## α-quartz GeO2 (P3221)
SCAN results
ΔE relative to the rutile structure: 89.59 meV atom⁻¹